Computed values

| crystal | space group | theory | density of states at the Fermi level with spin-orbit coupling [per eV per atom] | cohesive energy with SOC [eV/atom] |
|---|---|---|---|---|
| TiTaCu2Si4 | P4mm, tetragonal | r²SCAN | 0.17 | 5.23 |